Simulation summary

Ba2ScO3F (P4/nmm) by DFT (PBEsol) → lowest zone-center optical phonon frequency (negative if imaginary) 45.20 1/cm, average high-frequency dielectric constant 3.946, n_avg (long-wavelength limit, mean over directions) 1.986, signed birefringence (nε − nω) -0.057